Calculated properties

Task: estimate the r2SCAN+U shifted to the HSE06 gap result for MnBaB$_2$O$_5$ [P2$_1$/c].
Answer: refractive index at long wavelengths 1.71, electronic permittivity 2.93, refractive index at 589 nm 1.73, birefringence at long wavelengths 0.040, birefringence at 589 nm 0.041 and Abbe number 54

Task: estimate the r2SCAN shifted to the HSE06 gap result for CuNa$_2$H$_3$ [Cmce].
Answer: refractive index at long wavelengths 1.98, electronic permittivity 3.92, refractive index at 589 nm 2.08, birefringence at long wavelengths 0.078, birefringence at 589 nm 0.102 and Abbe number 13

Q: What does r2SCAN+rVV10 shifted to the HSE06 gap give for Ba4As2O [P21/m]?
A: The refractive index at long wavelengths is 2.79, the electronic permittivity is 7.77, the refractive index at 589 nm is 3.56, the birefringence at long wavelengths is 0.146, the birefringence at 589 nm is 0.719 and the onset of direct absorption at 1 per μm is 1.42 eV.

Q: What does r2SCAN+rVV10 shifted to the HSE06 gap give for BaPuS3 [Pnma]?
A: The refractive index at long wavelengths is 2.63, the electronic permittivity is 6.90, the refractive index at 589 nm is 3.44, the birefringence at long wavelengths is 0.112, the birefringence at 589 nm is 0.511 and the onset of direct absorption at 1 per μm is 1.90 eV.